We ran PET-OMat-S (machine-learned potential) on tetragonal VPd (P4/nmm, No. 129) and found that its elastic constant C44 is 48.25 GPa and its Poisson's ratio (Hill average) is 0.428.

When tetragonal NbW3 (P4/mmm, No. 123) is calculated with MACE-MPA-0 (machine-learned potential), the elastic constant C44 is 101.0 GPa, the Poisson's ratio (Hill average) is 0.330, the longitudinal speed of sound in a polycrystal is 5.480 km/s, the transverse speed of sound in a polycrystal is 2.761 km/s and the elastic Debye temperature is 361.8 K.

When tetragonal Ca2CuNiGe2 (P-4m2, No. 115) is calculated with PET-OMat-S (machine-learned potential), the elastic constant C44 is 31.08 GPa, the Poisson's ratio (Hill average) is 0.273, the longitudinal speed of sound in a polycrystal is 4.535 km/s, the transverse speed of sound in a polycrystal is 2.532 km/s and the elastic Debye temperature is 309.9 K.

When rhombohedral Zn2SeTe (R-3m, No. 166) is calculated with PET-MAD-S 1.6 (machine-learned potential), the elastic constant C44 is 34.82 GPa, the Poisson's ratio (Hill average) is 0.286, the longitudinal speed of sound in a polycrystal is 4.131 km/s, the transverse speed of sound in a polycrystal is 2.263 km/s and the elastic Debye temperature is 272.0 K.

When trigonal Sb2AlP2As (P-3m1, No. 164) is calculated with PET-OMAD-S (machine-learned potential), the elastic constant C44 is 55.64 GPa, the Poisson's ratio (Hill average) is 0.309, the longitudinal speed of sound in a polycrystal is 4.877 km/s, the transverse speed of sound in a polycrystal is 2.563 km/s and the elastic Debye temperature is 312.4 K.

When tetragonal Mg2Ti3Ag (P4/mmm, No. 123) is calculated with PET-OMat-S (machine-learned potential) (remark: doubtful: the cell is unstable against strain in DFT), the elastic constant C44 is 62.63 GPa and the Poisson's ratio (Hill average) is 0.353.

We ran MACE-MPA-0 (machine-learned potential) on Mg2ZnCdSe4 (I-4) and found that its elastic constant C44 is 26.43 GPa, its Poisson's ratio (Hill average) is 0.327, its longitudinal speed of sound in a polycrystal is 4.114 km/s, its transverse speed of sound in a polycrystal is 2.086 km/s and its elastic Debye temperature is 232.1 K.

We ran PET-OMat-S (machine-learned potential) on tetragonal BaAuZn2Si (I4mm, No. 107) and found that its elastic constant C44 is 31.88 GPa, its Poisson's ratio (Hill average) is 0.309, its longitudinal speed of sound in a polycrystal is 3.506 km/s, its transverse speed of sound in a polycrystal is 1.844 km/s and its elastic Debye temperature is 218.9 K.

We ran PBEsol on tetragonal Cs2SnBr4I2 (I4/mmm, No. 139) and found that its elastic constant C44 is 7.51 GPa, its Poisson's ratio (Hill average) is 0.282, its longitudinal speed of sound in a polycrystal is 1.987 km/s, its transverse speed of sound in a polycrystal is 1.094 km/s and its elastic Debye temperature is 108.1 K.

We ran r2SCAN on TiAuIn (F-43m) and found that its elastic constant C44 is 57.09 GPa, its Poisson's ratio (Hill average) is 0.327, its longitudinal speed of sound in a polycrystal is 4.337 km/s, its transverse speed of sound in a polycrystal is 2.199 km/s and its elastic Debye temperature is 266.9 K.

We ran PBEsol on tetragonal PtIr2Cu (P4/mmm, No. 123) and found that its elastic constant C44 is 165.9 GPa, its Drude plasma energy (mean over directions) is 7.031 eV, its Drude plasma energy (in the basal plane) is 7.388 eV, its Drude plasma energy (along c) is 6.258 eV, its resistivity times mean free path, ρλ (mean over directions) is 5.566 10⁻¹⁶ Ω m² and its resistivity times mean free path, ρλ (in the basal plane) is 5.128 10⁻¹⁶ Ω m².

We ran PET-OMat-S (machine-learned potential) on hexagonal Hf2VC (P6_3/mmc, No. 194) and found that its elastic constant C44 is 52.47 GPa, its Poisson's ratio (Hill average) is 0.265, its longitudinal speed of sound in a polycrystal is 4.280 km/s, its transverse speed of sound in a polycrystal is 2.420 km/s and its elastic Debye temperature is 318.4 K.